First-principles data

With ωB97M-V//ωB97X-D3(BJ), we obtain for the gas-phase dissociation Sn(OtBu)4⁻ → Sn(OtBu)3⁻ + OtBu (remark: not checked against measurements) an energy of dissociation at 0 K of 1.34 eV.

With ωB97M-V//ωB97X-D3(BJ), we obtain for the reaction BF₂Cl⁺(g) → BFCl(g) + F⁺(g) (remark: not checked against measurements) an energy of dissociation at 0 K of 12.25 eV.

Calculations on the gas-phase dissociation EtSH⁺ → CH2SH + CH3⁺ (parent molecule: ethanethiol) with ωB97M-V//ωB97X-D3(BJ) (remark: not checked against measurements) yield an energy of dissociation at 0 K of 4.11 eV.

Calculations on the gas-phase dissociation GaMe3(OMe2)⁺ → GaMe2(OMe2)⁺ + CH3 with ωB97M-V//ωB97X-D3(BJ) (remark: not checked against measurements) yield an energy of dissociation at 0 K of 0.40 eV.

Calculations on the gas-phase dissociation SiF3(Me-amd)⁺ → SiF2(Me-amd) + F⁺ (Me-amd: N,N'-dimethylacetamidinato) with ωB97M-V//ωB97X-D3(BJ) (remark: not checked against measurements) yield an energy of dissociation at 0 K of 15.89 eV.

With ωB97M-V//ωB97X-D3(BJ), we obtain for the gas-phase dissociation NI⁺ → N + I⁺ (remark: not checked against measurements; spin-contaminated) an energy of dissociation at 0 K of 2.05 eV.

Calculations on anion dissociation (TiOBr⁻ → TiBr + O⁻, gas phase) with ωB97M-V//ωB97X-D3(BJ) (remark: not checked against measurements; unsure, as CCSD(T) disagrees) yield an energy of dissociation at 0 K of 6.91 eV.

Calculations on the gas-phase dissociation Y(iPr-fmd)⁺ → Y⁺ + iPr-fmd (iPr-fmd: N,N'-diisopropylformamidinato) with ωB97M-V//ωB97X-D3(BJ) (remark: not checked against measurements; a ground state's spin is unsure; spin-contaminated) yield an energy of dissociation at 0 K of 5.75 eV.

Calculations on the gas-phase dissociation SiCl2(NEt2)⁺ → SiCl(NEt2)⁺ + Cl with ωB97M-V//ωB97X-D3(BJ) (remark: not checked against measurements) yield an energy of dissociation at 0 K of 4.57 eV.

Calculations on the gas-phase dissociation BMe3(NMe3)⁺ → BMe2(NMe3) + CH3⁺ with ωB97M-V//ωB97X-D3(BJ) (remark: not checked against measurements) yield an energy of dissociation at 0 K of 5.74 eV.

With ωB97M-V//ωB97X-D3(BJ), we obtain for the gas-phase dissociation AcOnBu⁻ (in loosely held pieces) → nBu⁻ + OAc (parent molecule: butyl acetate) (remark: not checked against measurements; the ion is at best metastable) an energy of dissociation at 0 K of 3.64 eV.

With ωB97M-V//ωB97X-D3(BJ), we obtain for the gas-phase dissociation GeHEt3⁺ → GeEt3⁺ + H (remark: not checked against measurements) an energy of dissociation at 0 K of 1.03 eV.

With ωB97M-V//ωB97X-D3(BJ), we obtain for anion dissociation (CCl₂BrI⁻ → CCl₂I + Br⁻, gas phase) (remark: not checked against measurements) an energy of dissociation at 0 K of 0.70 eV.

With ωB97M-V//ωB97X-D3(BJ), we obtain for SiF₃O⁻(g) → SiOF₂⁻(g) + F(g) (remark: not checked against measurements) an energy of dissociation at 0 K of 7.11 eV.

With ωB97M-V//ωB97X-D3(BJ), we obtain for the gas-phase dissociation AuMe(N2)⁺ → Au(N2)⁺ (rearranged) + CH3 (remark: not checked against measurements) an energy of dissociation at 0 K of 1.99 eV.

With ωB97M-V//ωB97X-D3(BJ), we obtain for the gas-phase dissociation Sn(NHMe)(NEtMe)⁺ → Sn(NEtMe) + NHMe⁺ (rearranged) (remark: not checked against measurements) an energy of dissociation at 0 K of 1.69 eV.

Calculations on the gas-phase dissociation AlEtCl⁻ → AlCl⁻ + C2H5 with ωB97M-V//ωB97X-D3(BJ) (remark: not checked against measurements) yield an energy of dissociation at 0 K of 2.69 eV.

Calculations on the reaction PtF₅⁺(g) → PtF₄(g) + F⁺(g) with ωB97M-V//ωB97X-D3(BJ) (remark: not checked against measurements; far from the other functionals) yield an energy of dissociation at 0 K of 5.44 eV.

Calculations on the gas-phase dissociation GeH3(OMe)⁻ → GeH3⁻ + OCH3 with ωB97M-V//ωB97X-D3(BJ) (remark: not checked against measurements; the ion is at best metastable) yield an energy of dissociation at 0 K of 1.33 eV.

With ωB97M-V//ωB97X-D3(BJ), we obtain for the gas-phase dissociation CH2FCH=CH2⁻ (in loosely held pieces) → CH2FCCH2⁻ (as loosely held pieces) + H (parent molecule: 3-fluoropropene) (remark: not checked against measurements; the ion is at best metastable) an energy of dissociation at 0 K of 2.24 eV.

Calculations on anion dissociation (AlCl(SH)⁻ → Al(SH) + Cl⁻, gas phase) with ωB97M-V//ωB97X-D3(BJ) (remark: not checked against measurements) yield an energy of dissociation at 0 K of 1.81 eV.

Calculations on the gas-phase dissociation MoCl(CO)2⁺ → MoCl(CO) + CO⁺ with ωB97M-V//ωB97X-D3(BJ) (remark: not checked against measurements; a ground state's spin is unsure) yield an energy of dissociation at 0 K of 7.58 eV.

With ωB97M-V//ωB97X-D3(BJ), we obtain for NC₄H₈ neutral loss (GeCl₃(NC₄H₈)⁻ → GeCl₃⁻, gas phase) (ligand: pyrrolidino) (remark: not checked against measurements) an energy of dissociation at 0 K of 0.57 eV.

With ωB97M-V//ωB97X-D3(BJ), we obtain for the gas-phase dissociation Ta(NEtMe)2⁺ (rearranged) → Ta(NEtMe) + NEtMe⁺ (rearranged) (remark: not checked against measurements; a ground state's spin is unsure) an energy of dissociation at 0 K of 3.54 eV.

Calculations on the gas-phase dissociation LaCl2(NMe2)⁻ → LaCl(NMe2) + Cl⁻ with ωB97M-V//ωB97X-D3(BJ) (remark: not checked against measurements) yield an energy of dissociation at 0 K of 2.73 eV.

With ωB97M-V//ωB97X-D3(BJ), we obtain for loss of NiPr₂ from gas-phase SnH₃(NiPr₂)⁺ to form SnH₃⁺ (remark: not checked against measurements) an energy of dissociation at 0 K of 2.93 eV.

With ωB97M-V//ωB97X-D3(BJ), we obtain for the gas-phase dissociation [(CuCl)2]⁻ (rearranged) → CuCl⁻ + CuCl (remark: not checked against measurements) an energy of dissociation at 0 K of 2.48 eV.

Calculations on the gas-phase dissociation AlCpMe2⁺ → AlMe2 + Cp⁺ with ωB97M-V//ωB97X-D3(BJ) (remark: not checked against measurements) yield an energy of dissociation at 0 K of 3.84 eV.

Calculations on the gas-phase dissociation Ta(O)Me2⁻ → TaMe2 + O⁻ with ωB97M-V//ωB97X-D3(BJ) (remark: not checked against measurements) yield an energy of dissociation at 0 K of 7.73 eV.

Calculations on the gas-phase dissociation tfac⁻ → CH3C(O)CHCCF3 + O⁻ (parent molecule: the neutral radical of the trifluoroacetylacetonato ligand) with ωB97M-V//ωB97X-D3(BJ) (remark: not checked against measurements) yield an energy of dissociation at 0 K of 7.48 eV.

With ωB97M-V//ωB97X-D3(BJ), we obtain for O₂CH neutral loss (SnCl₃(O₂CH)⁻ → SnCl₃⁻, gas phase) (remark: not checked against measurements) an energy of dissociation at 0 K of 1.96 eV.

With ωB97M-V//ωB97X-D3(BJ), we obtain for the gas-phase dissociation HfCl3(Me-amd)⁺ → HfCl3⁺ + Me-amd (Me-amd: N,N'-dimethylacetamidinato) (remark: not checked against measurements) an energy of dissociation at 0 K of 4.69 eV.